[r2SCAN+rVV10] bare cubic-phase TaN(100) with a distortion, reaction HfCp(NMe2)3 → Hf(C5H5)(NMe2)2* + NMe2* (HfCp(NMe2)3 = (cyclopentadienyl)tris(dimethylamido)hafnium), A = 1.54 nm² per cell (remark: a structure isn't fully relaxed; the ideal slab's distortion is peculiar to this cell): q_Bader of the reacting Ta atom at the transition state = 1.81 e, q_Bader of the reacting Hf atom at the transition state = 2.13 e
[r2SCAN+rVV10] bare Ta(110) slab, reaction HfCl4 → HfCl3* + Cl* at a full inhibitor layer of aniline (bound by aniline → C6H6N* + ½ H2; 2.4 per nm²), A = 1.23 nm² per cell (remark: an unconfirmed saddle): q_Bader of the reacting Ta atom at the transition state = 0.31 e, q_Bader of the reacting Hf atom at the transition state = 2.36 e, q_Bader of the reacting Cl atom at the transition state = -0.72 e